[r2SCAN meta-GGA] glassy InGaZnO4, Ga atom (neighbours O at 1.83, 1.85, 1.86 and 1.87 Å; nearest metal Zn at 2.88 Å; 3.97 Å from the defect) at interstitial H (charge +1; as a hydroxyl; nearest metals In at 2.6 Å, Ga at 2.7 Å, Zn at 2.7 Å, Zn at 2.8 Å and Ga at 3.0 Å) (remark: not checked against measurements; a learned potential made the glass; without the cell's charged background, about 0.2 eV higher per unit of positive charge; with the core hole its sign may differ): initial-state Ga 1s core-level shift (CLS) from the mean Ga binding energy in the defect-free film = -0.21 eV, defect-induced initial-state shift in the Ga 1s binding energy of the same atom = 0.23 eV